[r2SCAN molecular dynamics] Si(100)-2×1 fully covered by Cl-Si-Si-Cl dimers, one impact of a neutral 35 eV Ar atom, incident along the normal, aimed at a point 0.1 Å from the highest Si atom, on a line that passes 0.75 Å from Cl 1.9 Å above the top and 0.10 Å from Si at the top, slab at 0 K (remark: not checked against measurements; one trajectory, not a mean): number of the slab's bonds left broken (between the atoms that remain, after relaxing) = 3, number of new bonds in the slab (between the atoms that remain, after relaxing) = 3
[r2SCAN molecular dynamics] fluorinated m-HfO2(-111) (18.3 F/nm²), one impact of a neutral 25 eV H atom, incident along the normal, aimed at a point 0.1 Å from the highest Hf atom, on a line that passes 0.54 Å from F 1.8 Å above the top and 0.10 Å from Hf at the top, slab at 0 K (remark: not checked against measurements; one trajectory, not a mean): number of substrate bonds left broken = 0.00
[r2SCAN molecular dynamics] adsorbate-free Pt(111), one impact of a neutral 6.8 eV Xe atom, polar angle of incidence 30°, impact parameters of 1.34 Å and 1.09 Å with respect to two first-layer Pt atoms, surface temperature 0 K (remark: not checked against measurements; one trajectory, not a mean): number of substrate bonds left broken = 0.00
[r2SCAN molecular dynamics] adsorbate-free W(100), one impact of a neutral 15 eV He atom, incident along the normal, on a line that passes 1.86 Å from W at the top and 1.99 Å from W at the top, slab at 0 K (remark: not checked against measurements; one trajectory, not a mean): number of substrate bonds left broken = 0.00
[r2SCAN molecular dynamics] (0001) graphite surface, one impact of a neutral 5 eV Ar atom, polar angle of incidence 60°, impact parameters of 1.38 Å and 1.31 Å with respect to two first-layer C atoms, surface temperature 0 K (remark: not checked against measurements; one trajectory, not a mean): number of substrate bonds left broken = 0.00
[r2SCAN molecular dynamics] monolayer of MoS2, one impact of a neutral 25 eV Ar atom, incident along the normal, aimed at a point 0.1 Å from the highest Mo atom, on a line that passes 1.77 Å from S at the top and 1.80 Å from S at the top, slab at 0 K (remark: not checked against measurements; one trajectory, not a mean): number of substrate bonds left broken = 0.00
[r2SCAN molecular dynamics] adsorbate-free Mo(110), one impact of a neutral 25 eV Ar atom, incident along the normal, aimed at a point 0.1 Å from the middle of the widest gap between the top atoms, on a line that passes 1.56 Å from Mo at the top and 1.72 Å from Mo at the top, slab at 0 K (remark: not checked against measurements; one trajectory, not a mean): number of substrate bonds left broken = 0.00
[r2SCAN molecular dynamics] rearranged form of amorphous SiO2 with F, one impact of a neutral 5 eV Cl atom, incident along the normal, aimed at a point 0.1 Å from the highest Si atom, on a line that passes 0.89 Å from F 0.8 Å above the top and 0.10 Å from Si 0.4 Å below the top, slab at 0 K (remark: not checked against measurements; one trajectory, not a mean; a learned potential made the glass): number of substrate bonds left broken = 0.00
[r2SCAN molecular dynamics] adsorbate-free Cu(111), one impact of a neutral 25 eV H atom, incident along the normal, on a line that passes 0.71 Å from Cu at the top and 1.90 Å from Cu at the top, slab at 0 K (remark: not checked against measurements; the slab is thin for this impact; one trajectory, not a mean; leaves out the loss to the electrons, which may be larger): number of substrate bonds left broken = 0.00